Calculations on PbNi2Sc2 in No. 127 with DFT-r2SCAN yield a bulk modulus K of 103 GPa.